| Crystal | System | Theory | Remark | Result |
|---|---|---|---|---|
| H_i near the SiO2/Si0.5Ge0.5(001) interface, Si0.5Ge0.5 coherently strained to Si | z = 8.4 Å into Si0.5Ge0.5 from interface 1, at charge +1 1 Ge and 1 Si neighbours, at charge -1 1 Si neighbours | r2SCAN | one site in one model; the same calculation in HSE06 missed its lab check | Et − Ev (+1/-1), Si0.5Ge0.5 0.04 eV |
| a Ge vacancy near the interface of pseudomorphic Si0.5Ge0.5 on Si(001) | 3.5 Å into the Si0.5Ge0.5 from interface 1, at a site bonded to 2 Ge + 2 Si | r2SCAN | one site in one model; a nearby site is lower; a lower state of another sort isn't counted; the same calculation in HSE06 missed its lab check | Et − Ev (0/-1), Si0.5Ge0.5 0.10 eV |